crystal & space group & system & functional & remark & result \\
\hline
CdNb2Se6 (cadmium niobium selenide) & P42/mnm, no. 136 & - & PBE & - & V/N 26 Å3/atom \\
La2YLuO6 (lanthanum yttrium lutetium oxide) & Pm, no. 6 & - & PBE & - & ρ_calc 7.062 g/cm³; average nearest-neighbor distance ⟨dNN⟩ 2.278 Å; cell parameter a 5.958 Å; unit cell dimension b 3.779 Å; unit-cell parameter c 6.659 Å; angle between the a and c axes of the conventional cell 90.80 degrees \\
Pb3C2Ge & I-4m2, no. 119 & - & LDA & - & formation energy from the elements 0.8 eV/atom \\
Na3Y3Se5S & Cm, no. 8 & - & PBEsol & - & V/N 24 Å3/atom \\
Ru3IrO8 (ruthenium iridium oxide) & Cmmm, no. 65 & -2% biaxial strain in the (010) plane & r²SCAN & - & ε⊥ (normal to the (010) plane) 1.074 % \\
Zn2STe & P-4m2, no. 115 & - & PET-OMAD-S (machine-learned potential) & without LO-TO splitting & highest phonon wavenumber at q = 0 (without LO–TO splitting) 266 cm⁻¹ \\
Ni3Cd3S4 (nickel cadmium sulfide) & Pm, no. 6 & - & PET-OMat-S (machine-learned potential) & - & V/N 20 Å3/atom \\
tetragonal LaC2 & - & - & PBEsol & - & wavenumber of the lowest-lying optical phonon at the Brillouin zone centre (negative if imaginary) 290.5 cm⁻¹ \\